Crystal & Case & Method & Remark & Result \\
\hline
bare, unpassivated (110) RuAl & C atom (bonded to 2 H, C and S) of intact adsorbed EtSH, adsorbate coverage of 1.00 per nm² & r2SCAN ΔSCF on r2SCAN+rVV10 geometries & its lab check passed, but had no case like this; at best metastable, as a reacted form is lower & C 1s BE (vs. E$_F$, one-point calibration to experiment) 285.08 eV \\
2×1-reconstructed Si(100) slab with both atoms of every dimer singly F-terminated & C atom (in CH3; bonded to 3 H, and to Si of the surface) of reacted InMe3 (split into C2H6FIn (with F from the slab, with no bond to the surface) and CH3 (on Si)), adsorbate coverage of 0.85 per nm² & HSE06 ΔSCF on r2SCAN+rVV10 geometries & its lab check passed, but had no case like this; other products may be lower & E$_B$(C 1s) (adsorbate-free surface E$_{vac}$ = 0, calibrated to one experimental line) 290.16 eV \\
amorphous SiO$_2$ bearing 4.1 silicon-bound CH$_3$ groups per square nanometer & C atom (in C5H8O2; bonded to O and 3 C; C-O 1.42 Å, C-C 1.49 to 1.52 Å) of reacted acetylacetone (enol) (turned into C6H11O2 (with CH3 from the slab, on Si)), adsorbate coverage of 0.69 per nm² & r2SCAN ΔSCF on r2SCAN+rVV10 geometries & its lab check passed, but had no case like this; one small patch, and a learned potential made the glass; other products may be lower & E$_B$(C 1s) (adsorbate-free surface E$_{vac}$ = 0, calibrated to one experimental line) 291.36 eV \\
pristine Mo(110) & C atom (bonded to H, 2 C and Ru, and to Mo of the surface; one of 2 alike) of intact adsorbed RuCp2, adsorbate coverage of 0.89 per nm² & RPBE ΔSCF on r2SCAN+rVV10 geometries & its lab check passed, but had no case like this; partly dissociated, with a bond stretched by over 18% & C 1s BE (vs. E$_F$, one-point calibration to experiment) 284.34 eV \\
β-Si$_3$N$_4$(0001) surface with 6.0 NH$_2$ and 6.0 NH groups per nm² & C atom (in C3H9Si; bonded to 3 H and Si; one of 3 alike) of the adsorbed product of the step N-H* + SiMe3Cl → N-SiMe3* + HCl, adsorbate coverage of 0.67 per nm² & HSE06 ΔSCF on r2SCAN+rVV10 geometries & its lab check passed, but had no case like this; the product may have lower forms & E$_B$(C 1s) (adsorbate-free surface E$_{vac}$ = 0, calibrated to one experimental line) 288.46 eV \\
gaseous 1-isopropylcyclopentadiene (iPrCpH) & C atom (bonded to H and 2 C; C-C 1.35 to 1.46 Å; the lower in binding energy of 2 such), isolated molecule & PBEsol ΔSCF on r2SCAN+rVV10 geometries & - & binding energy E$_b$ of the carbon 1s level with respect to the vacuum level on a scale anchored to one measured peak 289.88 eV; C 1s chemical shift referenced to the carbon atom bonded to 4 H in the free CH$_4$ molecule -0.96 eV \\
hydroxylated m-HfO$_2$($\bar{1}$11) with terminal and bridging OH coverages of 2.3 and 2.3 nm⁻² & C atom (in C7H9Ru; bonded to 3 H and C) of the adsorbed product of the step O-H* + Ru(EtCp)2 → O-Ru(EtCp)* + EtCpH, adsorbate coverage of 0.76 per nm² & HSE06 ΔSCF on r2SCAN+rVV10 geometries & its lab check passed, but had no case like this; the product may have lower forms & E$_B$(C 1s) (adsorbate-free surface E$_{vac}$ = 0, calibrated to one experimental line) 289.86 eV \\
gaseous methylsilane (SiH3Me) & C atom (bonded to 3 H and Si), isolated, in vacuum & r2SCAN ΔSCF on r2SCAN+rVV10 geometries & - & binding energy E$_b$ of the carbon 1s level with respect to the vacuum level on a scale anchored to one measured peak 290.42 eV; C 1s chemical shift referenced to the carbon atom bonded to 4 H in the free CH$_4$ molecule -0.42 eV; C 1s initial-state shift vs. C bound to 4 H in CH$_4$(g) 0.26 eV; final-state effect on the C 1s core-electron binding energy shift from C bonded to 4 H in gaseous CH$_4$ -0.68 eV \\
pristine Ru(0001) & C atom (bonded to H and 2 C; one of 2 alike) of intact adsorbed Mo(C6H6)2, adsorbate coverage of 0.99 per nm² & PBEsol ΔSCF on r2SCAN+rVV10 geometries & its lab check passed, but had no case like this; partly dissociated, with a bond stretched by over 18%; at best metastable, as a reacted form is lower & C 1s BE (vs. E$_F$, one-point calibration to experiment) 284.40 eV \\
pristine Cu(111) & C atom (in C6H15InN; bonded to 2 H and 2 C) of reacted (3-dimethylaminopropyl)dimethylindium (split into C6H15InN (on Cu) and CH3 (on Cu)), adsorbate coverage of 1.14 per nm² & PBEsol ΔSCF on r2SCAN+rVV10 geometries & its lab check passed, but had no case like this; other products may be lower & C 1s BE (vs. E$_F$, one-point calibration to experiment) 284.65 eV \\
hydroxylated α-Al$_2$O$_3$(0001) surface with 15.3 bridging OH groups per nm² & C atom (bonded to 3 H and Al; one of 3 alike) of intact adsorbed AlMe3, adsorbate coverage of 0.73 per nm² & PBEsol ΔSCF on r2SCAN+rVV10 geometries & its lab check passed, but had no case like this & E$_B$(C 1s) (adsorbate-free surface E$_{vac}$ = 0, calibrated to one experimental line) 287.74 eV \\
gaseous 2,2,6,6-tetramethyl-3,5-heptanedione (enol) (Hthd) & C atom (bonded to 3 H and C; C-C 1.53 Å), isolated, in vacuum & RPBE ΔSCF on r2SCAN+rVV10 geometries & - & binding energy E$_b$ of the carbon 1s level with respect to the vacuum level on a scale anchored to one measured peak 290.10 eV; C 1s chemical shift referenced to the carbon atom bonded to 4 H in the free CH$_4$ molecule -0.74 eV \\